{"compound": "(V_O + 2F) near the interface of 4H-SiC(0001) with overlying Al₂O₃", "system": "0.8 Å into the amorphous Al2O3 from interface 1, the Si face, (0001), of 4H-SiC against Al2O3", "method": "HSE", "remark": "one site in one model; includes a wider rearrangement of the stack; not checked against measurements", "binding energy (positive if bound) relative to 2 free F atoms (charge 0 before and after) [eV]": 10.74, "binding energy (positive if bound) relative to 2 free F atoms (Fermi level at mid-gap of 4H-SiC) [eV]": 10.74, "binding energy (positive if bound) relative to 2 free F atoms (Fermi level at the CBM of 4H-SiC) [eV]": 10.74}